Formula, Space group, Case, Method, Remark, Result
β-gallium(III) oxide, -, "Li–Si complex (Li_Ga–Si_Ga), charge-state-specific ground-state geometry", DD-r2SCAN, the supercell may bias an open shell's anisotropy; not checked against measurements, lowest principal value of the force dipole tensor at defect charge q = 0 (positive when it dilates the crystal) -6.7 eV; intermediate eigenvalue of the elastic dipole tensor in charge state 0 (positive for lattice expansion) -3.8 eV; largest principal value of the elastic dipole tensor in charge state 0 (positive for lattice expansion) -0.9 eV
sinoite (disilicon dinitride oxide), -, "P at an interstitial site, in the most stable geometry along its diffusion pathway", PBEsol, not checked against measurements, "P_min (q = +1, EF at VBM), lowest principal value of the elastic dipole tensor Pij (P > 0 for expansion) -1.7 eV; P2 (principal elastic dipole components ordered P1 ≤ P2 ≤ P3, positive = expansive), q = +1, EF = E_VBM 2.4 eV; most positive principal value of the elastic dipole tensor for charge state +1, Fermi level pinned at the VBM (positive for an expansive defect) 7.5 eV"
α-Al2O3, R-3c, "interstitial Ta, in its lowest form at each charge", r²SCAN, not checked against measurements, "P_min (q = +3, EF at VBM), lowest principal value of the elastic dipole tensor Pij (P > 0 for expansion) 30.6 eV; P2 (principal elastic dipole components ordered P1 ≤ P2 ≤ P3, positive = expansive), q = +3, EF = E_VBM 30.6 eV; most positive principal value of the elastic dipole tensor for charge state +3, Fermi level pinned at the VBM (positive for an expansive defect) 63.0 eV"
wurtzite BeO, P63mc, "Li on Be's site next to a vacancy of O, in its lowest form at each charge", DD-r2SCAN, not checked against measurements, "P_min (q = +1, EF at VBM), lowest principal value of the elastic dipole tensor Pij (P > 0 for expansion) 7.0 eV; P2 (principal elastic dipole components ordered P1 ≤ P2 ≤ P3, positive = expansive), q = +1, EF = E_VBM 11.0 eV; most positive principal value of the elastic dipole tensor for charge state +1, Fermi level pinned at the VBM (positive for an expansive defect) 13.1 eV"